Simulation summary

formula; symmetry; system; theory; result
Y2Au3Zn2; Cmcm; -; DFT-r2SCAN; "real part of the relative permittivity at 633 nm -12; Im(ε) at 633 nm 13"
monoclinic Ag3AuZn2; C2/m; -; DFT-r2SCAN; "unscreened intraband plasma energy 7.38 eV; minimum unscreened plasma energy over polarizations 6.49 eV; localized surface plasmon resonance quality factor −ε_1/ε_2 at 633 nm 2.4; absorptance averaged over the solar spectrum in the opaque limit 16 %; T_vis of a 10 nm film 40 %; hyperbolic bandwidth 0.00 eV"
tetragonal BaRuSn4; I4/mcm; 119Sn Mössbauer spectroscopy; DFT-r2SCAN; "δ(Sn) relative to CaSnO3 or SnO2 2.23 mm/s; Sn Mössbauer ΔE_Q -1.36 mm/s; electric field gradient (EFG) V_zz at tin nuclei 16.0 ×10²¹ V/m²; asymmetry parameter η of the Sn EFG tensor 0.38"
parakeldyshite (Na2ZrSi2O7); -; -; DFT-HSE06; calculated E_gap 6.51 eV
monoclinic MnInO3 (indium manganite); P2_1/m; -; r2SCAN+U; "per-atom electron population of the occupied O(2p) states 5.0; DOS-weighted average of E − E_VBM over occupied O 2p states -2.80 eV"
orthorhombic Sr3CaSb2S; Immm; -; r2SCAN+rVV10; valence-band separation E_v1 − E_v2 0.00 eV
orthorhombic RbAgIBr6; Imm2; -; r2SCAN+rVV10; formation energy -0.52 eV per atom
Ti4C3N; R-3m; -; DFT-r2SCAN; "CIELAB lightness L* 71; CIE a* -4; CIELAB yellow-blue coordinate b* -3; C* value in CIELAB color space 5"
hexagonal RbCd(CO3)F; P-6c2; -; DFT-r2SCAN; "calculated slope of the minimum direct gap vs. ln(V/V_0) -1.34 eV; bulk modulus 48.3 GPa"
LiTlS2; I-42d; -; DFT-HSE06; calculated E_gap 2.17 eV
rhombohedral Mg4Pt5Sb4; R3m; 121Sb Mössbauer spectroscopy; DFT-r2SCAN; ⟨δ⟩ relative to InSb 0.66 mm/s
orthorhombic LaAl4; Imma; -; DFT-r2SCAN; "⟨q_Bader⟩(La) 1.13 e; ⟨q_Bader⟩(Al) -0.28 e"